DFT results

Compound; Symmetry; Method; r.m.s. amplitude of vibration of strontium parallel to the a axis at 298 K [Å]; Root-mean-square displacement of strontium atoms along b at 298 K [Å]; Root mean square atomic displacement (Sr, ∥ c, 298 K) [Å]; r.m.s. amplitude of vibration of indium parallel to the a axis at 298 K [Å]; Root-mean-square displacement of indium atoms along b at 298 K [Å]; Root mean square atomic displacement (In, ∥ c, 298 K) [Å]
brownmillerite Sr2In2O5; Ima2; r2SCAN meta-GGA; 0.082; 0.087; 0.098; 0.078; 0.072; 0.075